First-principles data

| Crystal | Space group | System | Theory | Ionization potential [eV] | expt. |
|---|---|---|---|---|---|
| cubic barium zirconate(100) surface | Pm-3m | outermost layer ZrO2, subsurface BaO, from the bulk band edges | HSE06 | 6.23 | - |
| LaCrTeO6(0001) surface | P-31c | outermost layer half a plane of La, subsurface 3 O, from the bulk band edges | r²SCAN+U | 3.86 | - |
| BaTa2V2O11 | R-3m | (10-14) surface, ending in half a plane of Ta2O6 over V, from the bulk band edges | HSE06 | 9.05 | - |
| SrMnO3 | C2221 | (010) surface, ending in half a plane of Sr2O2 over 2 O, from the bulk band edges | HSE06 | 5.69 | - |
| TlAlI4 | P21/c | (100) surface, ending in 2 I over Tl, from the bulk band edges | r²SCAN+rVV10 | 6.52 | - |
| NaBr·2H2O(001) surface | P2_1/c | outermost layer Na, subsurface H, from the bulk band edges | HSE06 | 7.74 | - |
| SrS | Pm-3m | (110) surface, ending in SrS over SrS, from the bulk band edges | r²SCAN | 4.11 | - |
| MgO | Fm-3m | (210) surface, ending in MgO over MgO, from the bulk band edges | r²SCAN | 5.60 | MgO (Fm-3m): ionisation energy 6.7 eV (MIES) |